Calculated properties

interstitial H atom in the vicinity of the a-La2O3/a-SiO2 interface, site in a-SiO2 at 3.5 Å from interface no. 2, bound to 1 O in the +1 state and to 1 Si in the -1 state, Fermi energy at the a-La2O3 valence band edge, vs. H2 molecules by HSE06 (remark: one site in one model; not converged with the cell's size; its depth differs with its charge; not checked against measurements) -> formation energy of the defect with charge q = +1 -2.96 eV, formation energy of the defect with charge q = -1 3.32 eV
single Ca atom on S-deficient freestanding monolayer 1H-NbS2, one S atom removed from the top surface, adsorption geometry, approach from the underside by rev-vdW-DF2 (remark: the same calculation in r2SCAN+rVV10 missed its lab check) -> vertical displacement from the sheet midplane, upward positive -3.05 Å
hydroxylated α-Al2O3(0001), with 15.3 bridging OH per nm², reaction O-H* + (O)2InMe* → (O)3In* + CH4 (later ligand exchange; following O-H* + InMe3 → O-InMe2* + CH4 and then O-H* + O-InMe2* → (O)2InMe* + CH4; the grafted In is bonded to two O and one OH of the surface), in-plane supercell area of 1.37 nm² by r²SCAN+rVV10 -> post-reaction HOMO level of the slab relative to E_vac (any gaseous by-product removed) -5.69 eV, slab LUMO energy relative to vacuum after the reaction step (any gaseous product removed) -2.09 eV, change in slab dipole per cell along the outward normal from before to after the step, once any volatile product has left -0.05 e Å
Mo3Si [Pm-3n, #223], N bound to the Si vacancy, N coordinated to 4 Mo, one Mo atom shifted from its own site onto the Si sublattice by r²SCAN+rVV10 on rescaled r²SCAN geometries (remark: not checked against measurements) -> E_b of interstitial N to the vacancy (no ZPE, E_b > 0 for attraction) 2.17 eV, E_b(N–vacancy) for interstitial N (positive = bound, incl. r²SCAN ZPE) 2.19 eV
uncovered (0001) face of cobalt, C atom (in C2H6N; bonded to 3 H and N; one of 2 alike) of the adsorbed product of the step Ti(NMe2)4 → Ti(NMe2)3* + NMe2*, surface coverage 1.19 nm⁻² by PBEsol ΔSCF on r²SCAN+rVV10 geometries (remark: not checked against measurements; the product may have lower forms) -> core-level C 1s binding-energy shift (relative to C bonded to 3 H and N in gaseous Ti(NMe2)4, a mean over 8 such atoms, after adding the adsorbate-free surface's work function) -0.66 eV
rebonded SB step model of otherwise clean Si(001)-(2 × 1), reaction SiCl3* → SiCl2* + Cl* (decomposition of an adsorbed fragment; the group's Cl moves to a surface Si atom that is two bonds from its site, and its Si atom bonds to a surface Si atom that is bonded to its site) at two neighbouring rebonded atoms at a step's foot (Si-SiCl3 and Si-Cl), A = 4.73 nm² per surface cell by transition-state theory on HSE06-D3(BJ)//r²SCAN+rVV10 (remark: r2SCAN+rVV10 missed its lab check on barriers; a bare dimer is flat rather than buckled in some state; its electronic state is in doubt; the steps were kept buckled, though a level form with spins is lower in some methods) -> common logarithm of the reaction rate constant over the barrier (s⁻¹) at T = 400 °C 7.0, common logarithm of the reaction rate constant over the barrier (s⁻¹) at T = 600 °C 8.4, common logarithm of the reaction rate constant over the barrier (s⁻¹) at T = 800 °C 9.3, common logarithm of the reaction rate constant over the barrier (s⁻¹) at T = 1000 °C 9.9
α-cristobalite SiO2(101) with 4.9 Q³ silanols/nm², C atom (in C4H10InO3; bonded to 2 H, C and In) of the adsorbed product of the step O-InEt2* + O3 → O-InEt(OOOEt)* (earlier: InEt3 binds at O-H and loses Et as C2H6), surface coverage 0.61 nm⁻² by r²SCAN ΔSCF on r²SCAN+rVV10 geometries (remark: not checked against measurements; the product may have lower forms) -> core-level C 1s binding-energy shift (relative to C bonded to 2 H, C and In in gaseous InEt3) 0.69 eV, initial-state part of the C 1s shift (relative to C bonded to 2 H, C and In in gaseous InEt3) 1.24 eV, final-state (screening) part of the C 1s shift (relative to C bonded to 2 H, C and In in gaseous InEt3) -0.55 eV
cation-deficient wurtzite ZnO with 6.25% of cation sites vacant to compensate Sc on 12.5% of cation sites, fully relaxed, single Zn39Sc6O48 SQS by LDA (remark: not checked against measurements) -> clamped static relative permittivity perpendicular to the c axis 8.98, static dielectric tensor component ε_33 at fixed strain 11.45
V_OH defect (one H inside an O vacancy) in a-Ga-Sn-Zn-O with Ga:Sn:Zn = 1:2:4, total charge 0, r(H–Sn) = 1.82 Å, r(H–Zn) = 1.92 Å, r(H···O) = 2.68 Å to the nearest O by r²SCAN (remark: a learned potential made the glass) -> q_Bader(H) -0.45 e
Si-O bond breaking by OH⁻(aq) in SiO2 modeled as a SiF3-OSiH3 cluster, associative attack at 1 molar etchant, with 2 more water molecules included explicitly by ωB97M-V/SMD//B3LYP-D4 (remark: this method missed its lab check; no saddle was found, so a constrained structure stands in for it) -> relative Gibbs energy of TS1 (Si-O bond forming and H transfer, 25 °C, separated reactants taken as zero) 30.3 kJ/mol
aqueous cleavage of the Si-O bond of Si(OH)3-OH by HF2⁻ with NH4⁺, with 3 extra water molecules treated explicitly, 1 mol L⁻¹ preassembled etchant, via an associative pathway by ωB97M-V/SMD//B3LYP-D4 (remark: this method missed its lab check) -> relative electronic energy of the first intermediate (adduct, separated reactants = 0) -45.8 kJ/mol
gaseous Pd(NH2)(acac), name: (acetylacetonato)(amido)palladium by G0W0@ωB97X-D3(BJ)//ωB97X-D3(BJ) (remark: not checked against measurements) -> binding energy of occupied level 7, counted from the highest, with levels of like energy grouped 11.5 eV, binding energy of occupied level 8, counted from the highest, with levels of like energy grouped 12.8 eV, binding energy of occupied level 9, counted from the highest, with levels of like energy grouped 13.4 eV, binding energy of occupied level 10, counted from the highest, with levels of like energy grouped 14.0 eV, binding energy of occupied level 11, counted from the highest, with levels of like energy grouped 14.4 eV, binding energy of occupied level 12, counted from the highest, with levels of like energy grouped 14.7 eV